formula & system & functional & remark & result \\
\hline
amorphous gallium-zinc oxide (1:5 Ga:Zn) & Zn atom (neighbours O at 1.90, 1.91 and 1.98 Å; nearest metal Zn at 3.03 Å; 3.19 Å from the defect) at interstitial H (charge +1; as a hydroxyl; nearest metals Zn at 2.5 Å, Zn at 2.6 Å, Zn at 2.6 Å, Zn at 2.7 Å and Zn at 2.7 Å) & r2SCAN meta-GGA & such values missed their lab check; a learned potential made the glass; includes a lasting rearrangement of the glass & quadrupole coupling C_Q of ⁶⁷Zn 49.7 MHz; field-gradient asymmetry η 0.21 \\
amorphous In-Ga-Zn oxide (In:Ga:Zn = 2:1:3) & Zn atom (bonded to 4 O at 1.92 to 2.00 Å), defect-free, quenched sample 7 & HSE06 on r2SCAN geometries & such values missed their lab check; a learned potential made the glass & quadrupole coupling C_Q of ⁶⁷Zn -13.0 MHz \\
amorphous In-Ga-Zn-O (In:Ga:Zn = 1:3:6) & Zn atom (bonded to 4 O; 2.05 Å from the defect) at an O vacancy with one H 4.0 Å away (charge -1; as H on metal; the missing O was bonded to 2 Ga and 2 Zn; the metals nearest to the vacant site are Ga at 1.3 Å, Zn at 1.8 Å, Zn at 2.0 Å, Zn at 3.1 Å and Ga at 3.6 Å) & HSE06 on r2SCAN geometries & such values missed their lab check; a learned potential made the glass; metals trap two of the electrons, and in HSE06 such forms are almost never as stable as charge +1; includes a lasting rearrangement of the glass; the sign means little, as η is near 1 & quadrupole coupling C_Q of ⁶⁷Zn 19.8 MHz \\